Simulation summary

MgSiO<sub>3</sub> (magnesium metasilicate) in C2/m by GGA-PBEsol -> cell parameter a 10.69 Å, cell length b 2.800 Å, c 6.336 Å, theoretical density 3.635 g/cm^3, mean nearest-neighbour distance 1.777 Å, lattice parameter β (conventional cell) 104.8 ° [experiment: MgSiO3 (enstatite, Pbca): density 3.18 g/cm³]
δ-titanium dihydride in Fm-3m, (110) facet, 10.8 Å thin film by AM05 (remark: doubtful: it includes the strain energy of another functional's geometry) -> surface energy 1.88 J/m^2
TiTaSi4 in F222, Nb substituting for Ti, 1 in 6 by GGA-PBE -> near-Fermi-level density of states (DOS, window half-width ≈ 0.4 eV) 0.300 states/eV per atom
Ge<sub>2</sub>Si in Pmn2<sub>1</sub>, (100) facet, 5.9-Å-thick slab passivated with hydrogen by RPBE (remark: doubtful: it includes the strain energy of another functional's geometry) -> E<sub>surf</sub> with the bulk solid and H<sub>2</sub> molecules as reference states 0.258 J/m^2
Cd<sub>2</sub>SrAs<sub>2</sub> in P-3m1, (0001) facet, 7.3 Å thin film by HSEsol -> ionization potential (IP) 4.58 eV
FeAuSe<sub>2</sub> in R3m, (11-20) facet, 4.1 Å thin film by GGA-PBE -> near-Fermi-level density of states (DOS, window half-width ≈ 0.2 eV) 1.088 states/eV per atom, near-E<sub>F</sub> spin polarization 0.77 %, maximum spin magnetic moment on a single atom 3.182 μ_B
t-zirconium oxide, (100) facet, 5.4 Å thin film by DFT-LDA -> electron affinity (EA) 2.52 eV [experiment: ZrO2 (phase not stated): electron affinity 2.07 eV]
ZrTe<sub>2</sub> (zirconium ditelluride) in P-3m1, biaxially strained by +1.5% in the (0001) plane by PBE+D3(BJ) -> cell parameter a 3.934 Å, c 6.467 Å [experiment: unstrained ZrTe2 (octahedral coordination, P-3m1): a = 3.95, c = 6.63 Å]